First-principles data

r²SCAN+rVV10 predicts that barium-doped o-HfO<sub>2</sub> (Pbcn), dopant content 6.25% of cation sites, compensating oxygen-vacancy content 3.12% of oxygen sites (stress-free, one quasi-random Hf30Ba2O62 cell) has a volume per cation site of 35.75 Å³.
r²SCAN+rVV10 gives polar orthorhombic (Pca21) Hf<sub>0.5</sub>Zr<sub>0.5</sub>O<sub>2</sub> with Ge on 6.25% of the cation sites ((001) film at -2% biaxial strain, one quasi-random Hf15Zr15Ge2O64 cell, uniform polarization reversal through the tetragonal structure) a volume per cation site (at the transition state) of 32.57 Å³ and a calculated band gap (at the transition state) of 4.56 eV.
r²SCAN+rVV10 predicts that Zn+Si co-substituted Al<sub>0.75</sub>Sc<sub>0.25</sub>N in the zinc blende structure (cation site fractions: Zn 2.08%, Si 2.08%) (stress-free, one quasi-random Al34Sc12SiZnN48 cell) has a volume per cation site of 22.62 Å³.
r²SCAN+rVV10 predicts that wurtzite GaN alloyed with Be and Sn at 16.7% and 16.7% of the cation sites, respectively (stress-free, one quasi-random Ga32Be8Sn8N48 cell, uniform polarization reversal through the layered hexagonal structure) has a volume per cation site (at the transition state) of 22.59 Å³, a c/a ratio (at the transition state) of 1.492 and a calculated band gap (at the transition state) of 0.76 eV.
r²SCAN+rVV10 gives zinc blende Al<sub>0.67</sub>Sc<sub>0.33</sub>N with O on 12.5% of the anion sites and compensating vacancies on 4.17% of the cation sites (stress-free, one quasi-random Al30Sc16N42O6 cell) a volume per cation site of 23.01 Å³.
r²SCAN+rVV10 gives wurtzite ZnO alloyed with Li and In at 8.33% and 8.33% of the cation sites, respectively (stress-free, one quasi-random Zn40Li4In4O48 cell, uniform polarization reversal through the layered hexagonal structure) a volume per cation site (at the transition state) of 22.83 Å³, a c/a ratio (at the transition state) of 1.302 and a calculated band gap (at the transition state) of 1.01 eV.
r²SCAN+rVV10 gives tetragonal (P42/nmc) Hf0.5Zr0.5O2 with Al on 3.12% of the cation sites, Sc on 3.12% of the cation sites and compensating vacancies on 1.56% of the O sites (stress-free, one quasi-random Hf15Zr15AlScO63 cell) (remark: the tetragonal cell is distorted, and is tetragonal only on average) a volume per cation site of 33.17 Å³.
r²SCAN+rVV10 predicts that boron-doped wurtzite AlN (16.7% of cation sites) ((0001) film at +2% biaxial strain, one quasi-random Al40B8N48 cell) has a volume per cation site of 19.63 Å³, a c/a ratio of 1.554, a mean internal parameter u of 0.3859 and a mean in-plane stress (positive if tensile) of 9.4 GPa.
r²SCAN+rVV10 gives lutetium-doped wurtzite Al<sub>0.67</sub>Sc<sub>0.33</sub>N (8.33% of cation sites) (stress-free, one quasi-random Al28Sc16Lu4N48 cell) a volume per cation site of 23.87 Å³, a c/a ratio of 1.508 and a mean internal parameter u of 0.3999.
r²SCAN+rVV10 predicts that HfO<sub>2</sub>:Sc (6.25 cat%) in the monoclinic P21/c phase with compensating V_O on 1.56% of sites (clamped to the polar phase's (111) plane at 0% biaxial strain, in its own lowest orientation, one quasi-random Hf30Sc2O63 cell) (remark: the monoclinic phase is strongly distorted) has a volume per cation site of 34.86 Å³ and a mean in-plane stress (positive if tensile) of 3.1 GPa.
r²SCAN+rVV10 gives polar orthorhombic (Pca21) ZrO<sub>2</sub> with Si on 3.12% of the cation sites (stress-free, one quasi-random Zr31SiO64 cell, lowest unconstrained path found for polarization reversal in 32 formula units) a volume per cation site (at the transition state) of 33.91 Å³ and a calculated band gap (at the transition state) of 4.39 eV.
r²SCAN+rVV10 gives polar orthorhombic (Pca21) ZrO2 with Gd on 6.25% of the cation sites and compensating vacancies on 1.56% of the O sites (clamped to the polar phase's (001) plane at -3% biaxial strain, in its own lowest orientation, one quasi-random Zr30Gd2O63 cell) a volume per cation site of 33.77 Å³ and a mean in-plane stress (positive if tensile) of -5.8 GPa.
r²SCAN+rVV10 predicts that polar orthorhombic (Pca21) Hf0.5Zr0.5O2 with Ce on 6.25% of the cation sites ((001) film at -1% biaxial strain, one quasi-random Hf15Zr15Ce2O64 cell, lowest unconstrained path found for polarization reversal in 32 formula units) has a volume per cation site (at the transition state) of 33.63 Å³ and a calculated band gap (at the transition state) of 2.50 eV.
r²SCAN+rVV10 predicts that tetragonal (P42/nmc) ZrO2 with Y on 6.25% of the cation sites and compensating vacancies on 1.56% of the O sites (clamped to the polar phase's (111) plane at +1% biaxial strain, in its own lowest orientation, one quasi-random Zr30Y2O63 cell) has a volume per cation site of 34.13 Å³ and a mean in-plane stress (positive if tensile) of 2.6 GPa.
r²SCAN+rVV10 predicts that polar orthorhombic (Pca21) Hf0.5Zr0.5O2 with Ga on 6.25% of the cation sites and compensating vacancies on 1.56% of the O sites ((001) film at 0% biaxial strain, one quasi-random Hf15Zr15Ga2O63 cell, uniform polarization reversal with oxygen crossing the cation planes, through Pbcm) has a volume per cation site (at the transition state) of 32.65 Å³ and a calculated band gap (at the transition state) of 3.79 eV.
r²SCAN+rVV10 predicts that ZrO<sub>2</sub>:(La,Ta) in the polar Pca2₁ phase, on 3.12% and 3.12% of cation sites respectively (stress-free, one quasi-random Zr30LaTaO64 cell, uniform polarization reversal through the tetragonal structure) has a volume per cation site (at the transition state) of 34.29 Å³ and a calculated band gap (at the transition state) of 4.33 eV.
r²SCAN+rVV10 gives vacancy-compensated Cd-doped Pca2₁ Hf<sub>0.5</sub>Zr<sub>0.5</sub>O<sub>2</sub>, Cd on 9.38% of cation sites and vacancies on 4.69% of O sites (stress-free, one quasi-random Zr15Hf14Cd3O61 cell, uniform polarization reversal with oxygen crossing the cation planes, through Pbcm) (remark: the polar phase is strongly distorted; a more distorted form of the stress-free polar phase is lower) a volume per cation site (at the transition state) of 33.62 Å³ and a calculated band gap (at the transition state) of 3.28 eV.
r²SCAN+rVV10 predicts that B1-phase AlN with Mg occupying 12.5% and Hf occupying 12.5% of cation sites (stress-free, one quasi-random Al36Mg6Hf6N48 cell) has a volume per cation site of 17.96 Å³.
r²SCAN+rVV10 gives t-ZrO<sub>2</sub>:Be (P42/nmc) with 3.12% Be on the cation sublattice and 1.56% charge-compensating V_O on the O sublattice (clamped to the polar phase's (111) plane at 0% biaxial strain, in its own lowest orientation, one quasi-random Zr31BeO63 cell) a volume per cation site of 33.49 Å³ and a mean in-plane stress (positive if tensile) of -0.3 GPa.
r²SCAN+rVV10 predicts that polar orthorhombic (Pca21) ZrO<sub>2</sub> with Ti on 12.5% of the cation sites (stress-free, one quasi-random Zr28Ti4O64 cell, lowest unconstrained path found for polarization reversal in 32 formula units) has a volume per cation site (at the transition state) of 33.77 Å³ and a calculated band gap (at the transition state) of 3.67 eV.
r²SCAN+rVV10 gives wurtzite ZnO with La on 12.5% of the cation sites and compensating vacancies on 6.25% of the cation sites (stress-free, one quasi-random Zn39La6O48 cell) a volume per cation site of 24.60 Å³, a c/a ratio of 1.601 and a mean internal parameter u of 0.3790.
r²SCAN+rVV10 gives ZB Al<sub>0.83</sub>Sc<sub>0.17</sub>N containing 12.5% indium (cation basis) (stress-free, one quasi-random Al34Sc8In6N48 cell) a volume per cation site of 23.12 Å³.
r²SCAN+rVV10 predicts that t-ZrO<sub>2</sub>:Ca (P42/nmc) with 9.38% Ca on the cation sublattice and 4.69% charge-compensating V_O on the O sublattice (stress-free, one quasi-random Zr29Ca3O61 cell) has a volume per cation site of 33.70 Å³.
r²SCAN+rVV10 predicts that vacancy-compensated Ba-doped Pca2₁ HfO<sub>2</sub>, Ba on 3.12% of cation sites and vacancies on 1.56% of O sites (clamped to the polar phase's (111) plane at 0% biaxial strain, in its own lowest orientation, one quasi-random Hf31BaO63 cell) has a volume per cation site of 33.40 Å³ and a mean in-plane stress (positive if tensile) of -0.2 GPa.
r²SCAN+rVV10 gives polar orthorhombic (Pca21) HfO2 with Al on 6.25% of the cation sites and Nb on 6.25% of the cation sites ((001) film at 0% biaxial strain, one quasi-random Hf28Al2Nb2O64 cell) a volume per cation site of 32.72 Å³, a mean polar displacement of the anions from their fluorite sites of 0.258 Å and a mean in-plane stress (positive if tensile) of 0.0 GPa.
r²SCAN+rVV10 gives the polar o-phase of Hf<sub>0.5</sub>Zr<sub>0.5</sub>O<sub>2</sub> (Pca2_1) with Sn substituting 6.25% of the cations and 1.56% of the O sites left vacant without charge compensation (stress-free, one quasi-random Hf15Zr15Sn2O63 cell, lowest unconstrained path found for polarization reversal in 32 formula units) (remark: the saddle is unconfirmed) a volume per cation site (at the transition state) of 36.05 Å³ and a calculated band gap (at the transition state) of 3.65 eV.
r²SCAN+rVV10 predicts that polar orthorhombic (Pca21) ZrO2 with Ce on 12.5% of the cation sites, with the dopants filling adjacent cation planes in turn, normal to the polar phase's a axis (stress-free, Zr28Ce4O64 cell, uniform polarization reversal with oxygen crossing the cation planes, through Pbcm) has a volume per cation site (at the transition state) of 33.99 Å³ and a calculated band gap (at the transition state) of 2.27 eV.
r²SCAN+rVV10 predicts that niobium- and nitrogen-doped tetragonal HfO<sub>2</sub> (space group P42/nmc) with Nb on 3.12% of the cation sites and N on 1.56% of the anion sites (stress-free, one quasi-random Hf31NbO63N cell) has a volume per cation site of 32.97 Å³.
r²SCAN+rVV10 predicts that wurtzite GaN with Er on 50% of the cation sites (stress-free, one quasi-random Ga24Er24N48 cell, lowest unconstrained path found for polarization reversal in 48 formula units) (remark: the saddle is unconfirmed; 4f levels left out) has a volume per cation site (at the transition state) of 28.28 Å³, a c/a ratio (at the transition state) of 1.434 and a calculated band gap (at the transition state) of 1.83 eV.
r²SCAN+rVV10 predicts that vacancy-compensated Pb-doped Pca2₁ HfO<sub>2</sub>, Pb on 6.25% of cation sites and vacancies on 3.12% of O sites (stress-free, one quasi-random Hf30Pb2O62 cell, uniform polarization reversal with oxygen crossing the cation planes, through Pbcm) has a volume per cation site (at the transition state) of 32.74 Å³ and a calculated band gap (at the transition state) of 3.40 eV.
r²SCAN+rVV10 predicts that polar orthorhombic (space group No. 29) HfO<sub>2</sub> co-substituted with La (6.25% of cation sites) and Gd (6.25% of cation sites) plus compensating O-site vacancies (3.12% of O sites) (stress-free, one quasi-random Hf28La2Gd2O62 cell, uniform polarization reversal through the tetragonal structure) (remark: includes an atom's hop to another site; 4f levels left out) has a volume per cation site (at the transition state) of 34.02 Å³ and a calculated band gap (at the transition state) of 4.39 eV.
r²SCAN+rVV10 predicts that ZrO<sub>2</sub>:Mg (3.12 cat%) in the monoclinic P21/c phase with compensating V_O on 1.56% of sites (clamped to the polar phase's (001) plane at +2% biaxial strain, in its own lowest orientation, one quasi-random Zr31MgO63 cell) has a volume per cation site of 35.18 Å³ and a mean in-plane stress (positive if tensile) of 0.1 GPa.